Calculated properties

PBEsol predicts that a neutral Na vacancy (next to 4 Bi, 1 Cs and 6 Na) in CsNa5Bi2 (P3m1) (32-atom cell) (remark: doubtful) has a net spin magnetisation per cell of 0.195 Bohr magnetons and a maximum site-projected spin moment of 0.017 Bohr magnetons.
rVV10 predicts that Se-site Cl (site 5 of 6) in Ga7AlTe2Se6 (P3m1, no. 156) (1-in-18 replacement) (remark: doubtful) has a net spin magnetisation per cell of 0.208 Bohr magnetons and a maximum site-projected spin moment of 0.015 Bohr magnetons.